Simulation summary

formula & symmetry & case & functional & remark & result \\
\hline
NbRuCu & I4mm & (110) surface, 6.8 Å film & HISS & doubtful: it includes the strain energy of another functional's geometry & surface energy σ 2.55 J m-2 \\
keatite (SiO$_{2}$) & - & $\mathrm{Al_{Si}}$ center (site 1 of 2), 1 in 12 & AM05 & - & total magnetic moment per cell 1 μ_B; highest spin magnetic moment among all atomic sites 0.153 μ_B \\